Q: What does PET-OMat-S (machine-learned potential) give for Hf2VMoGa2 (No. 115)?
A: The VRH shear modulus G is 51.85 GPa, the isotropic Young's modulus in the Voigt–Reuss–Hill (VRH) scheme is 139.3 GPa, the elastic tensor component C11 is 176.3 GPa, the elastic tensor component C12 is 162.1 GPa, the elastic tensor component C13 is 94.14 GPa and the elastic tensor component C33 is 278.7 GPa.

Task: estimate the PBEsol result for Li2BaO2 (No. 164).
Answer: VRH shear modulus G 24.15 GPa, isotropic Young's modulus in the Voigt–Reuss–Hill (VRH) scheme 64.88 GPa, elastic tensor component C11 85.49 GPa, elastic tensor component C12 50.14 GPa and elastic tensor component C13 52.58 GPa

Task: estimate the PBEsol result for delafossite silver gallium oxide (No. 166).
Answer: VRH shear modulus G 49.01 GPa, isotropic Young's modulus in the Voigt–Reuss–Hill (VRH) scheme 133.1 GPa, highest Γ-point phonon frequency of the simulation cell 652.7 1/cm and Poisson's ratio (Voigt–Reuss–Hill average) 0.358

Q: What does MACE-MPA-0 (machine-learned potential) give for Mn2FeGa (No. 123)?
A: The VRH shear modulus G is 55.37 GPa, the isotropic Young's modulus in the Voigt–Reuss–Hill (VRH) scheme is 145.9 GPa, the elastic tensor component C11 is 209.8 GPa, the elastic tensor component C12 is 67.37 GPa, the elastic tensor component C13 is 125.7 GPa and the elastic tensor component C33 is 142.2 GPa.

Task: estimate the MACE-MPA-0 (machine-learned potential) result for Mg4Au4Cd3Ga (No. 215).
Answer: VRH shear modulus G 9.94 GPa, isotropic Young's modulus in the Voigt–Reuss–Hill (VRH) scheme 27.99 GPa, elastic tensor component C11 63.22 GPa, elastic tensor component C12 44.61 GPa, elastic tensor component C44 10.39 GPa and Poisson's ratio (Voigt–Reuss–Hill average) 0.408

Task: estimate the PET-OMAD-S (machine-learned potential) result for ScYPtGa (No. 38).
Answer: VRH shear modulus G 28.15 GPa, isotropic Young's modulus in the Voigt–Reuss–Hill (VRH) scheme 75.70 GPa, Poisson's ratio (Voigt–Reuss–Hill average) 0.345, isotropic aggregate VP 3.833 km s⁻¹, aggregate shear-wave velocity VS 1.865 km s⁻¹ and elastic-constant Debye temperature TD 228.1 K

Task: estimate the PET-MAD-S 1.6 (machine-learned potential) result for In3Ga3As4Sb2 (No. 156).
Answer: VRH shear modulus G 27.83 GPa, isotropic Young's modulus in the Voigt–Reuss–Hill (VRH) scheme 71.18 GPa, elastic tensor component C11 92.98 GPa, elastic tensor component C12 34.42 GPa, elastic tensor component C13 29.60 GPa and elastic tensor component C33 110.2 GPa

Task: estimate the PET-MAD-S 1.6+D3(BJ) (machine-learned potential) result for In3GaAl2As6 (No. 156).
Answer: VRH shear modulus G 31.58 GPa, isotropic Young's modulus in the Voigt–Reuss–Hill (VRH) scheme 81.21 GPa, elastic tensor component C11 107.4 GPa, elastic tensor component C12 46.32 GPa, elastic tensor component C13 31.80 GPa and elastic tensor component C33 134.4 GPa